{"compound": "Sr₆BiSb₂As", "space_group": "No. 14", "method": "r2SCAN+rVV10", "mean Bader effective charge QB of Sr [e]": 1.39, "mean Bader effective charge QB of Bi [e]": -2.04, "mean Bader effective charge QB of Sb [e]": -2.10, "mean Bader effective charge QB of As [e]": -2.11}
{"compound": "HgZrI₄", "space_group": "No. 15", "method": "r2SCAN+rVV10", "mean Bader effective charge QB of Hg [e]": 0.01, "mean Bader effective charge QB of Zr [e]": 1.98, "mean Bader effective charge QB of I [e]": -0.50}
{"compound": "Fe(NH₃)₂C₂O₄", "space_group": "No. 15", "method": "r2SCAN+U+rVV10", "mean Bader effective charge QB of Fe [e]": 1.49, "mean Bader effective charge QB of C [e]": 1.73, "mean Bader effective charge QB of O [e]": -1.27, "mean Bader effective charge QB of N [e]": -1.22, "mean Bader effective charge QB of H [e]": 0.43}
{"compound": "Ca₂PbCuF₈", "space_group": "No. 2", "method": "r2SCAN+U", "mean Bader effective charge QB of Ca [e]": 1.70, "mean Bader effective charge QB of Pb [e]": 1.62, "mean Bader effective charge QB of Cu [e]": 1.42, "mean Bader effective charge QB of F [e]": -0.80}
{"compound": "Sr₂Au₆Si", "space_group": "No. 225", "method": "DFT-r2SCAN", "mean Bader effective charge QB of Sr [e]": 1.46, "mean Bader effective charge QB of Au [e]": -0.67, "mean Bader effective charge QB of Si [e]": 1.12}
{"compound": "FrGdSe₂", "space_group": "No. 166", "method": "r2SCAN+rVV10", "mean Bader effective charge QB of Fr [e]": 0.78, "mean Bader effective charge QB of Gd [e]": 1.88, "mean Bader effective charge QB of Se [e]": -1.33}
{"compound": "Mo₂Rh₉Pd", "space_group": "No. 123", "method": "DFT-r2SCAN", "mean Bader effective charge QB of Mo [e]": 1.06, "mean Bader effective charge QB of Rh [e]": -0.22, "mean Bader effective charge QB of Pd [e]": -0.13}
{"compound": "NiV₉O₁₅", "space_group": "No. 2", "method": "r2SCAN+U", "mean Bader effective charge QB of Ni [e]": 1.31, "mean Bader effective charge QB of V [e]": 1.97, "mean Bader effective charge QB of O [e]": -1.27}
{"compound": "AgAu3", "space_group": "P63/mmc", "method": "DFT-r2SCAN", "mean Bader effective charge QB of Ag [e]": 0.30, "mean Bader effective charge QB of Au [e]": -0.10}
{"compound": "BaNiUS₄", "space_group": "No. 2", "method": "DFT-r2SCAN", "mean Bader effective charge QB of Ba [e]": 1.51, "mean Bader effective charge QB of Ni [e]": 0.61, "mean Bader effective charge QB of U [e]": 2.13, "mean Bader effective charge QB of S [e]": -1.06}
{"compound": "CaPd₆Ag₆", "space_group": "No. 71", "method": "DFT-r2SCAN", "mean Bader effective charge QB of Ca [e]": 1.49, "mean Bader effective charge QB of Pd [e]": -0.28, "mean Bader effective charge QB of Ag [e]": 0.03}
{"compound": "Hf4CuAlN2", "space_group": "P-6m2", "method": "DFT-r2SCAN", "mean Bader effective charge QB of Hf [e]": 1.53, "mean Bader effective charge QB of Cu [e]": -1.32, "mean Bader effective charge QB of Al [e]": -0.86, "mean Bader effective charge QB of N [e]": -1.98}
{"compound": "Y6Mg5In", "space_group": "Cmmm", "method": "DFT-r2SCAN", "mean Bader effective charge QB of Y [e]": 1.11, "mean Bader effective charge QB of Mg [e]": -0.86, "mean Bader effective charge QB of In [e]": -2.37}
{"compound": "LiBrO₄·H₂O", "space_group": "No. 15", "method": "DFT-r2SCAN", "mean Bader effective charge QB of Li [e]": 0.92, "mean Bader effective charge QB of H [e]": 0.62, "mean Bader effective charge QB of Br [e]": 2.83, "mean Bader effective charge QB of O [e]": -1.00}
{"compound": "CuAu₂ZnAl", "space_group": "No. 11", "method": "DFT-r2SCAN", "mean Bader effective charge QB of Cu [e]": 0.06, "mean Bader effective charge QB of Au [e]": -1.19, "mean Bader effective charge QB of Zn [e]": 0.46, "mean Bader effective charge QB of Al [e]": 1.86}
{"compound": "Zr2Ru", "space_group": "I4/mmm", "method": "DFT-r2SCAN", "mean Bader effective charge QB of Zr [e]": 0.91, "mean Bader effective charge QB of Ru [e]": -1.70}